Within PET-MAD (a learned potential), a Σ = 5 (310) molybdenum grain boundary modeled in a 3-fold cell with sulfur segregated to the tight substitutional site is found to have an energy of segregation per defect of -0.51 eV and an excess volume V_ex of 0.505 Å.